Calculated properties

DFT (PBEsol) gives minium (Pb3O4) (+2% [100] uniaxial strain, lateral dimensions fixed) an electron effective mass of 0.38 electron masses.
RPBE predicts that an ultrathin sheet of molybdenum sulfide (MoS2) (uniaxially strained by +1% along a shortest lattice vector) has an electron effective mass of 0.45 electron masses.
SCAN predicts that Ca1 O4 S1 (space group F-43m) (P = 2 GPa) (remark: doubtful: the differences between the cells may be largely numerical noise or rounding) has an electron effective mass of 0.72 electron masses.
DFT (PBEsol) predicts that Sr2HfTiO6 (space group P4/mmm) (at 12 GPa) (remark: doubtful) has an electron effective mass of 0.61 electron masses.